Calculated properties

When the (001) face of rocksalt HfC (space group #225) (film 20.9 angstroms in thickness) is calculated with LDA, the density of states within about 0.2 eV of the Fermi level is 0.121 states/eV per atom.

We ran PBEsol on the (110) face of Li$_2$AgCd (space group #216) (film 4.6 angstroms in thickness) and found that its work function is 3.55 eV.